Calculated properties

RPBE ΔSCF on r2SCAN+rVV10 geometries predicts that a surface Rh atom (bonded to 9 Rh, and to Si of the adsorbate; 0.1 Å above the adsorbate-free surface's top heavy atom) beside reacted SiMeCl3 (split into CH3Cl2Si (on Rh) and Cl (on Rh)) on adsorbate-free Rh (111) facet (adsorbed at an areal density of 1.01/nm²) (remark: its lab check passed, but had no case like this; other products may be lower) has a Rh 3d5/2 core-level binding energy (CLBE, Fermi-level reference, aligned to one measured peak) of 307.16 eV and a rhodium 3d5/2 core-electron binding energy shift (ΔCEBE) from the same level in the substrate of -0.06 eV.